- a free-standing (101) film of 6 cation layers cut from tetragonal (P42/nmc) Hf0.5Zr0.5O2, indexed on a 3.6 × 3.6 × 5.2 Å cell, Hf and Zr in alternate planes, with 2 H2O taken up on each face, doped with 1 Sr for Hf and 1 O vacancy per 45 Å² cell, dopants in the outermost cation layer at the face with the higher vacuum level before doping: r²SCAN+rVV10 (remark: not checked against measurements; sensitive to the arrangement of H; the k-mesh can miss a band edge) ionisation energy at the face with the higher vacuum level before doping 5.52 eV, vacuum level minus VBM at the face whose vacuum level was lower before doping 6.90 eV, EA on the side with the higher vacuum level before dopant incorporation 0.87 eV, electron affinity at the face with the lower pre-doping vacuum level 2.25 eV, theoretical energy band gap (counting any surface states) 4.65 eV
- wurtzite GaN, Sn-for-Ga substitution complexed with the N self-interstitial, global-minimum configuration found for each charge state: DD-r²SCAN (remark: not checked against measurements) defect relaxation volume for q = 0 15.8 Å^3, slope of the defect formation energy versus biaxial strain in the (001) plane (tensile positive) for charge state 0 -411 meV/%, dE_f/dε for uniaxial stress ∥ [100] (ε > 0 in tension, q = 0, min. over orientations) -142 meV/%, highest slope of formation energy vs. tensile strain among defect orientations, uniaxial stress along [100], charge 0 -132 meV/%
- amorphous In-Ga-Zn oxide (In:Ga:Zn = 2:1:3), O atom (bonded to 2 In and 2 Zn at 1.97 to 2.29 Å), defect-free, quenched sample 4: r²SCAN with semicore states (remark: such values missed their lab check; a learned potential made the glass) oxygen-17 quadrupolar coupling C_Q 3.09 MHz
- 4H-SiC, Sc-for-Si substitution complexed with a C-site vacancy, C_h–Si_k site pair, total magnetization 0 μ_B (q = +1) and 1 μ_B (q = 0): HISS (remark: this method missed its lab check) ε(+1/0) − E$_{v}$ 1.84 eV, donor ionization energy (+1/0) 1.85 eV
- TaAs (I41md), free-standing 0.59 nm thick (001) film, 4 atomic layers, unlike faces with the top one Ta-terminated, with 8.4 H atoms/nm² adsorbed in an ordered layer on the top face: RPBE on rescaled r²SCAN geometries (remark: this method missed its lab check on elements' work functions) average work function of the top and bottom surfaces 4.98 eV
- zinc-blende GaAs, S-for-As substitution complexed with a H interstitial defect, charge +1, spin 1/2, about C3v symmetry, nucleus: Ga with 4 As at 2.44 to 2.45 Å, 6.78 Å from the atom with the most spin, mean of 3 alike: DD-PBE0 on HSE06 geometries (remark: this charge is never the stable one; the isotropic part lacks core polarization) isotropic hyperfine parameter a(⁶⁹Ga) 43.5 MHz, dipolar hyperfine coupling T(⁶⁹Ga) (A∥ = A$_{iso}$ + 2T) 3.89 MHz
- C (Fd-3m), Pt on C's site, charge -1, spin 3/2, about Td symmetry: r²SCAN on HSE06 geometries total net spin on carbon atoms 2.15 electrons, total net spin on platinum atoms 0.85 electrons
- P-4m2 Si$_{3}$Ge with 1.9×10²⁰ As atoms/cm³ occupying 0.521% of the Si positions, long-range-ordered alloy, q = 0 dopant with periodic images, nearest neighbors 2 Si and 2 Ge, r2SCAN lattice of the undoped host, site point group mm2, no SOC: TASK on r²SCAN geometries (remark: not checked against measurements; another form is close in energy, and other methods may prefer it) VBM shift upon doping, with host-core alignment -0.012 eV, fraction of spectral weight preserved at the valence band edge 99 %, As character of the VBM 0.3 %, shift of the conduction band minimum on doping, referenced to the host atomic cores -0.028 eV, Bloch spectral weight of the CB edge 100 %, As contribution to the conduction band minimum 0.7 %